An O atom (bonded to 3 In and 1 Zn at 2.05 to 2.25 Å) in amorphous In-Zn oxide (In:Zn = 2:1) (defect-free, quenched sample 2) was studied in HSE06 on r2SCAN geometries (remark: such values missed their lab check; a learned potential made the glass), where its C_Q(¹⁷O) equals -1.62 MHz.
Within r2SCAN with semicore states, an O atom (bonded to 1 In and 2 Ga at 1.85 to 2.09 Å) (the lower in coupling of 2 such) in a-InGaO (In:Ga = 1:1) (no defects, quench #4) (remark: such values missed their lab check; a learned potential made the glass) is found to have a C_Q(¹⁷O) of 4.88 MHz.
Within LAK on r2SCAN geometries, an O atom (bonded to 4 In at 2.09 to 2.31 Å) (the higher in coupling of 2 such) in a-InGaO (In:Ga = 3:1) (no defects, quench #1) (remark: such values missed their lab check; a learned potential made the glass; the sign means little, as η is near 1) is found to have a C_Q(¹⁷O) of 2.12 MHz.
Within HSE06 on r2SCAN geometries, an O atom (bonded to 1 In and 2 Ga; to 1 In, 2 Ga and 1 Zn without the defect; 2.86 Å from the defect) at interstitial H (charge +1; as a hydroxyl; nearest metals Ga at 2.3 Å, Zn at 2.6 Å, In at 2.8 Å, In at 2.9 Å and In at 3.0 Å) in amorphous InGaZnO4 (remark: such values missed their lab check; a learned potential made the glass; includes a lasting rearrangement of the glass) is found to have a C_Q(¹⁷O) of 4.56 MHz.
Within r2SCAN, an O atom (bonded to 3 Ga at 1.80 to 2.17 Å) in a-GaZnO (Ga:Zn = 2:1) (no defects, quench #1) (remark: such values missed their lab check; a learned potential made the glass) is found to have a C_Q(¹⁷O) of 5.35 MHz and a quadrupolar asymmetry of 0.50.
An O atom (bonded to 3 In at 2.05 to 2.10 Å) in a-InGaO (In:Ga = 2:1) (no defects, quench #2) was studied in r2SCAN with semicore states (remark: such values missed their lab check; a learned potential made the glass), where its C_Q(¹⁷O) equals 5.35 MHz.
An O atom (bonded to 3 Ga; 3.95 Å from the defect) at interstitial H (charge -1; as H on metal; nearest metals Ga at 1.5 Å, Ga at 2.9 Å, Ga at 2.9 Å, Ga at 3.0 Å and Ga at 3.0 Å) in Ga<sub>2</sub>O<sub>3</sub> in the amorphous phase was studied in r2SCAN (remark: such values missed their lab check; a learned potential made the glass; usually not the lowest form at this charge; includes a lasting rearrangement of the glass), where its C_Q(¹⁷O) equals 6.36 MHz and its quadrupolar asymmetry equals 0.22.
Within LAK on r2SCAN geometries, an O atom (neighbours Zn at 1.98 Å (which has 3 O), In at 2.08 Å (6 O), In at 2.16 Å (6 O); 3.37 Å from the defect) at an O vacancy (charge 0; the missing O was bonded to 1 In and 2 Zn; nearest metals In at 1.8 Å, Zn at 1.8 Å, Zn at 2.2 Å, Zn at 2.8 Å and In at 3.4 Å) in amorphous In-Ga-Zn oxide (In:Ga:Zn = 1:1:2) (remark: such values missed their lab check; a learned potential made the glass) is found to have a C_Q(¹⁷O) of 2.84 MHz and a quadrupolar asymmetry of 0.87.
An O atom (bonded to 1 In, 1 Ga and 1 Zn; 3.83 Å from the defect) at an O vacancy (charge +2; the missing O was bonded to 2 In and 1 Zn; nearest metals In at 2.3 Å, In at 2.6 Å, Zn at 2.8 Å, Ga at 2.9 Å and Ga at 3.4 Å) in a-In–Ga–Zn–O with cation ratio In:Ga:Zn = 3:2:1 was studied in r2SCAN (remark: such values missed their lab check; a learned potential made the glass), where its C_Q(¹⁷O) equals -5.04 MHz and its quadrupolar asymmetry equals 0.79.
Within HSE06 on r2SCAN geometries, an O atom (bonded to 3 In and 1 Zn; 3.12 Å from the defect) at an O vacancy holding one H (charge -1; as H on metal; the missing O was bonded to 3 In and 1 Zn; nearest metals Zn at 1.9 Å, In at 2.2 Å, In at 2.2 Å, In at 2.8 Å and Zn at 3.5 Å) in a-In–Ga–Zn–O with cation ratio In:Ga:Zn = 2:1:1 (remark: such values missed their lab check; a learned potential made the glass; it may ionize in a larger cell; metals trap two of the electrons, and in HSE06 such forms are almost never as stable as charge +1) is found to have a C_Q(¹⁷O) of 2.00 MHz.
An O atom (bonded to 2 In and 1 Ga; 2.47 Å from the defect) at an O vacancy holding one H (charge +1; as H on metal; the missing O was bonded to 3 In and 1 Ga; nearest metals In at 2.2 Å, In at 2.2 Å, In at 2.3 Å, Ga at 2.4 Å and In at 3.1 Å) in a-In–Ga–Zn–O with cation ratio In:Ga:Zn = 4:1:1 was studied in HSE06 on r2SCAN geometries (remark: such values missed their lab check; a learned potential made the glass), where its C_Q(¹⁷O) equals 5.90 MHz.
An O atom (bonded to 2 In, 1 Ga and 1 Zn; 3.20 Å from the defect) at an O vacancy (charge 0; the missing O was bonded to 2 In, 1 Ga and 1 Zn; nearest metals Zn at 1.5 Å, In at 1.9 Å, Ga at 2.5 Å, In at 2.6 Å and Zn at 3.1 Å) in a-In–Ga–Zn–O with cation ratio In:Ga:Zn = 2:1:2 was studied in HSE06 on r2SCAN geometries (remark: such values missed their lab check; a learned potential made the glass), where its C_Q(¹⁷O) equals -2.14 MHz.
Within r2SCAN, an O atom (bonded to 3 In; 3.28 Å from the defect) at an O vacancy holding one H (charge +1; as H on metal; the missing O was bonded to 1 In and 2 Ga; nearest metals Ga at 1.7 Å, In at 2.0 Å, Ga at 2.8 Å, Ga at 2.9 Å and Ga at 3.3 Å) in a-In–Ga–Zn–O with cation ratio In:Ga:Zn = 2:3:1 (remark: such values missed their lab check; a learned potential made the glass) is found to have a C_Q(¹⁷O) of 3.01 MHz and a quadrupolar asymmetry of 0.50.
Within HSE06 on r2SCAN geometries, an O atom (bonded to 1 In and 3 Ga; 2.81 Å from the defect) at interstitial H (charge -1; as H on metal; nearest metals Ga at 1.5 Å, Ga at 2.2 Å, Ga at 2.8 Å, Ga at 3.1 Å and Ga at 3.7 Å) in amorphous In-Ga oxide (In:Ga = 1:2) (remark: such values missed their lab check; a learned potential made the glass; usually not the lowest form at this charge; includes a lasting rearrangement of the glass) is found to have a C_Q(¹⁷O) of -1.81 MHz.
An O atom (bonded to 1 Ga and 2 Zn; 2.91 Å from the defect) at interstitial H (charge +1; as a hydroxyl; nearest metals Ga at 2.5 Å, Ga at 2.5 Å, In at 2.6 Å, Ga at 2.9 Å and Ga at 3.3 Å) in amorphous In-Ga-Zn oxide (In:Ga:Zn = 1:2:1) was studied in HSE06 on r2SCAN geometries (remark: such values missed their lab check; a learned potential made the glass), where its C_Q(¹⁷O) equals 5.34 MHz.
Within HSE06 on r2SCAN geometries, an O atom (bonded to 4 In; 3.04 Å from the defect) at an O vacancy holding one H (charge +1; as H on metal; the missing O was bonded to 3 In; nearest metals In at 2.1 Å, In at 2.3 Å, In at 2.5 Å, In at 3.1 Å and In at 3.2 Å) in a-InZnO (In:Zn = 5:1) (remark: such values missed their lab check; a learned potential made the glass) is found to have a C_Q(¹⁷O) of -2.24 MHz.
An O atom (bonded to 1 Ga and 3 Zn; 3.16 Å from the defect) at an O vacancy holding one H (charge +1; as H on metal; the missing O was bonded to 1 Ga and 3 Zn; nearest metals Zn at 1.8 Å, Zn at 1.9 Å, Zn at 2.3 Å, Ga at 2.8 Å and Zn at 3.3 Å) in amorphous In-Ga-Zn oxide (In:Ga:Zn = 1:3:6) was studied in r2SCAN (remark: such values missed their lab check; a learned potential made the glass), where its C_Q(¹⁷O) equals 3.42 MHz and its quadrupolar asymmetry equals 0.78.
Within r2SCAN, an O atom (neighbours Ga at 1.86 Å (which has 4 O), Ga at 1.90 Å (5 O), Ga at 1.90 Å (5 O); 2.41 Å from the defect) at interstitial H (charge -1; as H on metal; nearest metals Ga at 1.5 Å, Ga at 1.8 Å, Ga at 3.0 Å, Ga at 3.1 Å and Ga at 3.2 Å) in a-GaZnO (Ga:Zn = 5:1) (remark: such values missed their lab check; a learned potential made the glass; usually not the lowest form at this charge) is found to have a C_Q(¹⁷O) of 4.75 MHz and a quadrupolar asymmetry of 0.15.
An O atom (bonded to 3 In and 1 Zn at 2.15 to 2.17 Å) in a-InZnO (In:Zn = 1:3) (no defects, quench #4) was studied in r2SCAN with semicore states (remark: such values missed their lab check; a learned potential made the glass), where its C_Q(¹⁷O) equals 1.78 MHz.
An O atom (bonded to 4 In; 3.79 Å from the defect) at interstitial H (charge -1; as a hydroxyl; nearest metals In at 2.6 Å, Zn at 2.6 Å, In at 2.7 Å, In at 2.8 Å and Zn at 2.9 Å) in a-In–Ga–Zn–O with cation ratio In:Ga:Zn = 10:1:1 was studied in HSE06 on r2SCAN geometries (remark: such values missed their lab check; a learned potential made the glass; it may ionize in a larger cell; metals trap two of the electrons, and in HSE06 such forms are almost never as stable as charge +1), where its C_Q(¹⁷O) equals 2.29 MHz.
An O atom (bonded to 1 In, 2 Ga and 1 Zn; 3.88 Å from the defect) at interstitial H (charge -1; as H on metal; nearest metals In at 1.8 Å, In at 1.9 Å, Ga at 2.7 Å, Ga at 3.2 Å and In at 3.4 Å) in a-In–Ga–Zn–O with cation ratio In:Ga:Zn = 2:2:1 was studied in r2SCAN (remark: such values missed their lab check; a learned potential made the glass; usually not the lowest form at this charge), where its C_Q(¹⁷O) equals -3.28 MHz and its quadrupolar asymmetry equals 0.80.
An O atom (bonded to 2 In, 1 Ga and 1 Zn; 3.03 Å from the defect) at interstitial H (charge -1; as H on metal; nearest metals In at 1.8 Å, Ga at 2.3 Å, Ga at 2.7 Å, Zn at 2.8 Å and Zn at 3.0 Å) in a-In–Ga–Zn–O with cation ratio In:Ga:Zn = 4:2:3 was studied in HSE06 on r2SCAN geometries (remark: such values missed their lab check; a learned potential made the glass; usually not the lowest form at this charge), where its C_Q(¹⁷O) equals 2.36 MHz.
An O atom (bonded to 3 In and 1 Zn; 3.85 Å from the defect) at interstitial H (charge +1; as a hydroxyl; nearest metals In at 2.3 Å, In at 2.5 Å, In at 2.6 Å, Ga at 2.6 Å and In at 3.2 Å) in a-In–Ga–Zn–O with cation ratio In:Ga:Zn = 5:1:3 was studied in LAK on r2SCAN geometries (remark: such values missed their lab check; a learned potential made the glass; the sign means little, as η is near 1), where its C_Q(¹⁷O) equals 1.23 MHz.
An O atom (bonded to 1 Ga and 3 Zn; 3.77 Å from the defect) at interstitial H (charge -1; as H on metal; nearest metals Zn at 1.7 Å, Zn at 1.8 Å, Zn at 2.2 Å, Zn at 2.7 Å and Zn at 2.9 Å) in a-In–Ga–Zn–O with cation ratio In:Ga:Zn = 1:1:4 was studied in LAK on r2SCAN geometries (remark: such values missed their lab check; a learned potential made the glass; usually not the lowest form at this charge), where its C_Q(¹⁷O) equals -2.59 MHz.